Relaxed structures from a DFT study of gaseous Zr(OMe)4(NCMe); name: (acetonitrile)tetramethoxozirconium

They can include metastable forms and fragments. An ion may have rearranged or come apart. Learned potentials proposed many of the starting structures.

The neutral form of Zr(OMe)4(NCMe) (6 C, 15 H, 1 N, 4 O and 1 Zr atoms, singlet), relaxed in ωB97X-D3(BJ):
27
pbc="F F F"
Zr -0.204 0.744 -0.733
C -0.713 3.2 -2.903
O -0.552 2.13 -2.034
H -1.187 4.059 -2.391
H 0.262 3.538 -3.301
H -1.352 2.921 -3.761
C 3.018 0.145 -0.499
O 1.745 0.601 -0.812
H 3.521 -0.272 -1.392
H 2.989 -0.65 0.272
H 3.65 0.966 -0.111
C -1.713 -2.056 -1.561
O -1.205 -0.768 -1.467
H -1.373 -2.55 -2.49
H -2.819 -2.047 -1.57
H -1.389 -2.686 -0.708
C -1.272 1.644 2.241
O -0.93 1.534 0.901
H -0.765 2.508 2.711
H -0.987 0.737 2.811
H -2.362 1.788 2.363
C 0.689 -2.935 2.74
C 0.446 -1.887 1.75
N 0.254 -1.066 0.974
H 1.766 -3.147 2.797
H 0.153 -3.849 2.45
H 0.332 -2.602 3.725

The cation of Zr(OMe)4(NCMe) (6 C, 15 H, 1 N, 4 O and 1 Zr atoms, charge +1, doublet), relaxed in ωB97X-D3(BJ):
27
pbc="F F F"
Zr -0.211 0.053 -0.257
C -0.38 2.973 -1.704
O -0.811 1.671 -1.775
H 0.073 3.243 -0.737
H 0.363 3.089 -2.527
H -1.211 3.645 -1.996
C 2.745 0.472 -1.709
O 1.523 0.294 -1.036
H 2.948 -0.384 -2.372
H 3.567 0.569 -0.982
H 2.712 1.39 -2.321
C -2.421 -1.912 -1.733
O -1.466 -1.133 -1.049
H -2.808 -1.354 -2.6
H -3.26 -2.157 -1.063
H -1.959 -2.847 -2.09
C -1.323 2.12 2.086
O -0.787 1.257 1.112
H -1.614 3.079 1.626
H -0.574 2.32 2.87
H -2.216 1.67 2.549
C 1.338 -3.355 2.937
C 0.888 -2.337 1.997
N 0.534 -1.536 1.258
H 2.394 -3.589 2.743
H 0.73 -4.262 2.808
H 1.225 -2.979 3.964

The anion of Zr(OMe)4(NCMe) (6 C, 15 H, 1 N, 4 O and 1 Zr atoms, charge -1, doublet), relaxed in ωB97X-D3(BJ):
27
pbc="F F F"
Zr -0.668 0.234 0.053
C 0.303 2.019 -2.331
O -0.626 1.203 -1.701
H -0.167 2.96 -2.688
H 1.137 2.293 -1.654
H 0.743 1.519 -3.221
C 2.336 0.879 1.158
O 1.094 1.087 0.6
H 3.153 1.226 0.487
H 2.522 -0.194 1.377
H 2.457 1.43 2.117
C -2.767 -2.223 -0.335
O -2.221 -0.959 -0.376
H -3.105 -2.556 -1.341
H -3.653 -2.265 0.334
H -2.04 -2.976 0.037
C -1.279 2.365 2.271
O -1.645 1.325 1.428
H -0.191 2.572 2.225
H -1.536 2.137 3.327
H -1.809 3.305 2.005
C 1.575 -2.788 -0.965
C 0.712 -1.798 -0.229
N 0.296 -1.698 0.911
H 2.471 -2.281 -1.355
H 1.024 -3.193 -1.829
H 1.885 -3.621 -0.305

The neutral form of Zr(OMe)3(NCMe) (5 C, 12 H, 1 N, 3 O and 1 Zr atoms, doublet), relaxed in ωB97X-D3(BJ):
22
pbc="F F F"
Zr -0.122 -0.189 -0.131
C -0.725 2.335 -2.19
O -0.441 1.358 -1.237
H -1.169 3.226 -1.712
H -1.44 1.955 -2.942
H 0.194 2.649 -2.716
C -2.192 -2.622 -0.869
O -1.211 -1.629 -0.817
H -1.738 -3.607 -1.078
H -2.923 -2.405 -1.669
H -2.737 -2.687 0.09
C 2.973 -1.347 -0.378
O 1.713 -0.782 -0.182
H 2.889 -2.353 -0.827
H 3.509 -1.443 0.584
H 3.584 -0.718 -1.05
C 0.193 1.719 3.107
C -0.232 0.769 2.033
N -1.055 -0.121 1.88
H 1.258 1.564 3.334
H -0.407 1.574 4.02
H 0.079 2.753 2.749

The cation of Zr(OMe)3(NCMe) (5 C, 12 H, 1 N, 3 O and 1 Zr atoms, charge +1, singlet), relaxed in ωB97X-D3(BJ):
22
pbc="F F F"
Zr 0.05 -0.102 -0.442
C -0.761 2.52 -2.262
O -0.442 1.469 -1.371
H 0.128 2.799 -2.848
H -1.102 3.395 -1.687
H -1.564 2.203 -2.945
C -1.927 -2.615 -1.233
O -1.123 -1.549 -0.765
H -1.29 -3.41 -1.65
H -2.614 -2.251 -2.013
H -2.514 -3.025 -0.398
C 3.172 -0.935 -1.078
O 1.869 -0.559 -0.675
H 3.851 -0.885 -0.213
H 3.534 -0.251 -1.86
H 3.161 -1.964 -1.469
C -0.456 0.969 4.298
C -0.304 0.65 2.887
N -0.185 0.398 1.775
H 0.415 0.587 4.852
H -1.374 0.497 4.679
H -0.522 2.06 4.417

The anion of Zr(OMe)3(NCMe) (5 C, 12 H, 1 N, 3 O and 1 Zr atoms, charge -1, singlet), relaxed in ωB97X-D3(BJ):
22
pbc="F F F"
Zr -0.02 -0.176 -0.663
C -0.976 2.503 -2.114
O -0.253 1.328 -1.968
H -1.497 2.79 -1.178
H -1.748 2.411 -2.907
H -0.316 3.349 -2.402
C -2.218 -2.473 -0.494
O -1.126 -1.814 -1.043
H -1.938 -3.48 -0.117
H -3.019 -2.624 -1.249
H -2.658 -1.909 0.352
C 3.047 -1.017 -0.128
O 1.889 -0.831 -0.86
H 3.309 -2.094 -0.036
H 2.957 -0.611 0.901
H 3.918 -0.516 -0.605
C 0.38 0.955 2.779
C -0.015 0.52 1.385
N -1.214 0.492 0.946
H 0.93 0.145 3.29
H -0.502 1.236 3.386
H 1.071 1.815 2.725
